{"formula": "M-yttrium tantalate", "case": "molybdenum atom occupying an yttrium lattice site, 1 of 8 replaced", "xc": "hybrid DFT (HSE06)", "a-axis lattice constant [angstrom]": 6.949, "lattice constant b [angstrom]": 10.97, "c-axis length [angstrom]": 5.016, "average of the 8 shortest interatomic distances from the doping site [angstrom]": 2.367, "change in cell volume per atom [%]": -0.635}
{"formula": "Mg2Cd2S3Se", "sg": "Cm", "case": "(010) surface, 4.1 Å film", "xc": "hybrid DFT (HSE06)", "electron affinity χ [eV]": 3.16}